Calculated properties

HSE06 run on SnSi2Ge3 (space group #119), (100) facet, 8.1 Å film with H-terminated surfaces finished: theoretical band gap = 1.54 eV
PBE run on ordered Cd0.375Hg0.125Zn0.5Se (space group #160), neutral Cd_i, 32-atom cell, μi = μi(pure element) finished: formation energy = 1.44 eV
PBEsol run on Sn2Sb2Te5 (space group #8), (010) facet, film thickness 12.4 Å finished: surface energy = 0.24 J/m²
LAK run on ordered Ta0.5Nb0.5MoAl6 (space group #47), neutral V_Al (site 2 of 6), calculated in a cell of 32 atoms finished: density of states within about 0.4 eV of the Fermi level = 0.239 states/eV per atom
PBEsol run on Na4IrO4 (space group I4/m) finished: formation energy = -1.23 eV per atom
GFN1-xTB (tight binding) run on Nb2WMoS8 (space group Pmm2), In substituting for Nb (site 2 of 2), 1 in 4 (remark: doubtful: it relaxed to a cell whose proportions differ from the given one's by over 8%) finished: density of states within about 0.4 eV of the Fermi level = 0.518 states/eV per atom
PBEsol run on Sc2O3 (space group P-3m1), (0001) surface, 11.1 Å film finished: electron affinity = 3.15 eV
LAK run on C15 V2Zr (space group #227), neutral v_Zr, calculated in a cell of 24 atoms finished: density of states within about 0.4 eV of the Fermi level = 1.354 states/eV per atom